## unsupported (110) thin film of fluorite-structured CeO₂ (Fm-3m) with 8 cation layers, double-sided HCl adsorption, 2 per side per 42 Å² cell
r2SCAN+rVV10 results
remark: not checked against measurements; sensitive to the arrangement of H
interlayer spacing between cation layers 7 and 8 (numbered from the surface with the higher vacuum level): 1.853 angstrom